DFT results

| Formula | Symmetry | Functional | Shear modulus of elasticity [GPa] | Elastic modulus [GPa] |
|---|---|---|---|---|
| cubic Sc2RuAu | Fm-3m | DFT-r2SCAN | 34 | 94 |
| perovskite neodymium scandate | - | DFT-r2SCAN | 88 | 227 |
| hexagonal ordered Hf0.5Ti0.5N | P63/mmc | DFT-r2SCAN | 188 | 456 |
| orthorhombic Sr3AlSb3 | Cmce | r²SCAN+rVV10 | 21 | 54 |